Calculated properties

Ni3Rh2, (0001) slab, approx. thickness: 10 Å, orientation: {111} (parent cubic basis); PBEsol; DOS within ~0.2 eV of EF: 1.699 states/eV per atom; spin polarization near the Fermi level: -39.22 %; highest spin magnetic moment among all atomic sites: 0.871 μB
NbScGe, (001) slab, slab thickness of about 7 Å, indexed in the ordered cell, Sc atoms nearest the surface replaced with Sb; PBEsol (remark: doubtful); DOS within ~0.2 eV of EF: 0.473 states/eV per atom
hexagonal SnNiLa3 (10-10) (P6_3/mmc), 19.2 Å thick; LDA; DOS within ~0.2 eV of EF: 1.140 states/eV per atom
hexagonal BiTiSe2 (P-6m2); r²SCAN; DOS within ~0.2 eV of EF: 0.309 states/eV per atom; ⟨vF⟩: 6.766 10⁵ m/s; highest spin magnetic moment among all atomic sites: 0.722 μB
Fe2Pd6Cu (Fmmm); r²SCAN; DOS within ~0.2 eV of EF: 0.533 states/eV per atom; spin polarization near the Fermi level: -55.39 %; Hill-averaged shear modulus GH: 56.07 GPa; Young's modulus (Voigt–Reuss–Hill average): 152.1 GPa; highest spin magnetic moment among all atomic sites: 3.531 μB; isotropic Poisson ratio (VRH): 0.356
monoclinic VNb5 (010) (C2/m), 20.4 Å thick; HSE12s; DOS within ~0.2 eV of EF: 1.188 states/eV per atom
tetragonal GaCd2AgO4 (I-42m); LDA; DOS within ~0.2 eV of EF: 0.263 states/eV per atom
Ag2Al7 (P-31m), (11-20) surface, 10.2 Å film; PBEsol; DOS within ~0.2 eV of EF: 0.338 states/eV per atom
Cu3Au-type SnPt3 (311), 3.6 Å thick; HSE06; DOS within ~0.2 eV of EF: 0.554 states/eV per atom
cubic SnAuYCa (110) (F-43m), 12.9 Å thick; LDA; DOS within ~0.2 eV of EF: 0.397 states/eV per atom
AlK2F6, (10-10) slab, slab thickness of about 10 Å, indexed in the ordered cell, K atoms nearest the surface replaced with Na; LDA; DOS within ~0.2 eV of EF: 1.229 states/eV per atom
Ag5Te2Se (C2/c), (010) surface, 13.4 Å film; PBEsol; DOS within ~0.2 eV of EF: 0.432 states/eV per atom
monoclinic Sn4Au2Ni (C2/m); r²SCAN; DOS within ~0.2 eV of EF: 0.361 states/eV per atom
tetragonal AlCuBaSi2 (100) (I-4m2), 6.5 Å thick; optB86b-vdW (remark: doubtful: the average over energy may be far from the value at the Fermi level itself, and can even change the other way); DOS within ~0.2 eV of EF: 0.420 states/eV per atom
tetragonal RhCr8 (101) (I4/mmm), 10.8 Å thick; OFR2; DOS within ~0.2 eV of EF: 1.076 states/eV per atom
rhombohedral SnAu2Sb (11-20) (R3m), 6.2 Å thick; vdW-DF-cx; DOS within ~0.2 eV of EF: 0.489 states/eV per atom